Calculated properties

perovskite SrTiO3 (1 V_Sr + 2 H_i, 4-f.u. supercell), lowest-energy configuration found, relaxed to zero stress, space group Cm by HSE06 on r2SCAN+rVV10 geometries (remark: not checked against measurements) → calculated electronic band gap 3.70 eV
monoclinic HfO2 (P21/c) alloyed with Si at 12.5% of the metal sites, σ = 0, single SQS configuration, Hf28Si4O64 by HSE06 hybrid DFT (remark: not checked against measurements; the monoclinic phase is strongly distorted) → calculated electronic band gap (counting any defect levels) 5.90 eV
cerium-doped HfO2 in the polar Pca2_1 phase, Ce on 6.25% of cation sites, σ = 0, single SQS configuration, Hf30Ce2O64 by HSE06 hybrid DFT (remark: not checked against measurements) → calculated electronic band gap (counting any defect levels) 4.13 eV
180° domain wall on the (010) plane of Pca2_1 ZrO2, tetragonal motif preserved, 0.5 u.c. polar-layer shift, strains ε_aa = +3% and ε_bb = 0% transverse to the polarization by HSE06 on r2SCAN+rVV10 geometries (remark: not checked against measurements) → calculated electronic band gap (of a single domain, on the supercell's k-mesh) 5.48 eV, calculated electronic band gap (with the walls, on the supercell's k-mesh) 5.48 eV, VBM shift relative to a single domain 0.03 eV, conduction band minimum relative to that of a single domain 0.03 eV